Simulation summary

zinc blende Si0.5Ge0.5, Hg_Si, an ordered alloy, charge 0, spin 1, about C3v symmetry, nucleus: Hg with 4 Ge at 2.49 to 2.59 Å, part of the defect, 2.59 Å from the atom with the most spin by DFT-HSE06 (remark: the ground state is unsure; the isotropic part lacks core polarization) -> isotropic ¹⁹⁹Hg hyperfine coupling a -441 MHz, axial ¹⁹⁹Hg hyperfine coupling b (A∥ = a + 2b) -69.7 MHz
rutile SnO2 [P4_2/mnm], Hg_Sn, charge +1, spin 1/2, about C2h symmetry, nucleus: Hg with 6 O at 2.04 to 2.21 Å, part of the defect, 2.21 Å from the atom with the most spin by r2SCAN on HSE06 geometries (remark: the isotropic part lacks core polarization) -> isotropic ¹⁹⁹Hg hyperfine coupling a -805 MHz, axial ¹⁹⁹Hg hyperfine coupling b (A∥ = a + 2b) 95.6 MHz